formula, space group, system, method, remark, result
β-Si3N4(0001) covered with NH2 (6.0 nm⁻²) and NH (6.0 nm⁻²), -, "band of the antisymmetric N-H stretch of hydrogen-bonded NH2 bonded to Si (one mode per cell) at the reacting site before the step N-MoCl4* + NH3 → N-MoCl3(NH2)* + HCl (earlier: MoCl5 binds at N-H and loses Cl as HCl; one surface proton had also moved), cell area 1.5 nm²", r2SCAN+rVV10, -, average length of the bonds undergoing the stretching vibration 1.013 angstrom; Cartesian force constant of the bonded pair projected onto the bond axis 41.0 eV/Å²; hydrogen-bond length from H to Cl or N 2.27 Å
amorphous InGaZnO4 with a low mass density of 5.53 g cm⁻³, -, "In atom (bonded to 5 O; 2.86 Å from the defect) at an O vacancy holding two H (charge +2; as one H on metal and a hydroxyl; the missing O was bonded to 2 In, 1 Ga and 1 Zn; nearest metals Ga at 1.7 Å, Zn at 2.0 Å, In at 2.6 Å, In at 2.9 Å and Ga at 3.1 Å)", HSE06 on r2SCAN geometries, "such values missed their lab check, which had only other elements; a learned potential made the glass", ¹¹⁵In C_Q 217 MHz
gaseous TiFCl3⁺, -, "doublet, cation of: trichlorofluorotitanium", ωB97X-D3(BJ), -, zero-point vibrational energy 0.179 eV; min. harmonic vib. freq. 89 cm^-1; ω_max (harmonic) 862 cm^-1
Ta at the Σ5 symmetric tilt grain boundary on the (210) plane with [001] tilt axis in fcc Cu, -, areal solute density 1/0.86 nm⁻², RPBE, the same calculation in r2SCAN missed its lab check, "segregation energy at the most stable site, relative to a substitutional site in bulk Cu (negative = favorable segregation) -0.39 eV"
wurtzite GaN, P63mc, "Co on Ga's site, charge -1, 3 unpaired electrons", r2SCAN, -, Co off-centering distance d_off 0.00 angstrom
gas-phase dissociation BF3(NHMe2) → BF3 + HNMe2, -, -, ωB97M-V//ωB97X-D3(BJ), not checked against measurements, BDE(0 K) 1.19 eV
Mo(110) + 0.9 F nm⁻² (terrace), -, "etch step *MoOF2 + *F → MoOF3(g) (the Mo is an adatom, and takes F from the terrace), 1.12 nm² surface cell", r2SCAN+rVV10, -, "molybdenum-fluorine distance in the transition-state geometry, for the bond that forms 2.33 angstrom; Mo-F distance at the transition state, a bond that the reaction breaks, shorter of two 2.74 angstrom; Mo-F distance at the transition state, a bond that the reaction breaks, longer of two 3.63 angstrom; lower bound for the TS imaginary mode (magnitude) 98 cm^-1"
gas-phase dissociative electron attachment e⁻ + AlH(NEtMe2) → AlH⁻ + NEtMe2, -, -, r2SCAN-D4//ωB97X-D3(BJ), not checked against measurements, reaction threshold energy from thermochemistry at 0 K 0.38 eV